Simulation summary

[DFT-r2SCAN] La2CoPd3As4 [P-4m2]: DOS at the Fermi level = 0.26 per eV per atom